Computed values

compound  system  theory  remark  areal density of contacts from the film's Zr to the electrode's O [per nm²]  shortest length of contacts from the film's Zr to the electrode's O [Å]  mean length of contacts from the film's Zr to the electrode's O [Å]  areal density of contacts from the film's Hf to the electrode's O [per nm²]  shortest length of contacts from the film's Hf to the electrode's O [Å]  mean length of contacts from the film's Hf to the electrode's O [Å]
a shorted capacitor of polar (Pca21) Hf0.5Zr0.5O2 (001) between O-ended RuO2(100) electrodes  8 cation planes thick, ordered alloy, rutile RuO2 strained to fit the film, abrupt single-domain model, polarization counted from cubic fluorite, with 1/2 O added and 1/2 H added for each outermost cation at its top interface, polarized away from the top interface, at the interface that the polarization points away from  r²SCAN+rVV10  not checked against measurements; the film became distorted at an interface; the film reconstructed here  3.8  2.15  2.43  2.5  2.20  2.26